Computed values

According to rev-vdW-DF2, an ordered monolayer of the sulfonic acid C18H38O3S (R-SO3H → RSO3* + ½ H2, R = octadecyl) on clean aluminum (111) surface (molecules packed at 3.63 per nm², 1 to a cell) has a count of tail torsion angles in the gauche state of 0 per cell, an avg. no. of bonds to substrate of 2 per molecule and an average adsorbate–substrate bond length d(O–Al) of 1.94 Å.

According to rev-vdW-DF2, an ordered monolayer of the phosphonic acid C18H39O3P (R-PO(OH)2 → RPO3H* + ½ H2, R = octadecyl) on clean nickel (111) surface (molecules packed at 4.81 per nm², 1 to a cell) has a count of tail torsion angles in the gauche state of 0 per cell, an avg. no. of bonds to substrate of 2 per molecule and an average adsorbate–substrate bond length d(O–Ni) of 1.96 Å.

According to rev-vdW-DF2, an ordered monolayer of the thiol C12H23F3S (R-SH → RS* + H*, R = 12,12,12-trifluorododecyl, H* on a surface anion) on bare rutile TiO2(110) (3.92 molecules per nm², 3 per cell) (remark: sensitive to the slab's thickness; not every molecule is bonded to the surface; protons moved, so the layer isn't quite the equation's product) has a count of tail torsion angles in the gauche state of 0 per cell, an avg. no. of bonds to substrate of 0.67 per molecule and an average adsorbate–substrate bond length d(S–Ti) of 2.41 Å.

At the rev-vdW-DF2 level, an ordered monolayer of the alkyne C20H38 (R-C≡CH → RCC* + ½ H2, R = octadecyl) on clean rhodium (111) surface (molecules packed at 5.36 per nm², 1 to a cell) shows a count of tail torsion angles in the gauche state of 0 per cell, an avg. no. of bonds to substrate of 5 per molecule and an average adsorbate–substrate bond length d(C–Rh) of 2.06 Å.

At the rev-vdW-DF2 level, an ordered monolayer of the phosphonic acid C8H19O3P (R-PO(OH)2 → RPO3H* + H*, R = octyl, H* on a surface anion) on bare hexagonal La2O3(0001) (2.99 molecules per nm², 2 per cell) (remark: protons moved, so the layer isn't quite the equation's product; includes a rearrangement of the surface) shows a count of tail torsion angles in the gauche state of 0 per cell, an avg. no. of bonds to substrate of 6.5 per molecule and an average adsorbate–substrate bond length d(O–La) of 2.67 Å.

At the rev-vdW-DF2 level, an ordered monolayer of the sulfonic acid C18H38O3S (R-SO3H → RSO3* + ½ H2, R = octadecyl) on pristine (110) face of NiAl (molecules packed at 3.46 per nm², 2 to a cell) shows a count of tail torsion angles in the gauche state of 0 per cell, an avg. no. of bonds to substrate of 2 per molecule and an average adsorbate–substrate bond length d(O–Al) of 1.92 Å.

According to rev-vdW-DF2, an ordered monolayer of the carboxylic acid C13H26O2 (R-COOH → RCOO* + H*, R = dodecyl, H* on a surface anion) on unpassivated (110) face of rutile-structured SnO2 (molecules packed at 2.33 per nm², 1 to a cell) (remark: sensitive to the slab's thickness) has a count of tail torsion angles in the gauche state of 0 per cell, an avg. no. of bonds to substrate of 2 per molecule and an average adsorbate–substrate bond length d(O–Sn) of 2.17 Å.

According to rev-vdW-DF2, an ordered monolayer of the phosphonic acid C18H39O3P (R-PO(OH)2 → RPO3* + H2, R = octadecyl) on bare Ir(111) (4.49 molecules per nm², 2 per cell) has a count of tail torsion angles in the gauche state of 0 per cell, an avg. no. of bonds to substrate of 3 per molecule and an average adsorbate–substrate bond length d(O–Ir) of 2.06 Å.

At the rev-vdW-DF2 level, an ordered monolayer of the thiol C12H23F3S (R-SH → RS* + H*, R = 12,12,12-trifluorododecyl, H* on a surface anion) on pristine (10-10) face of AlN (molecules packed at 3.24 per nm², 1 to a cell) shows a count of tail torsion angles in the gauche state of 0 per cell, an avg. no. of bonds to substrate of 2 per molecule and an average adsorbate–substrate bond length d(S–Al) of 2.48 Å.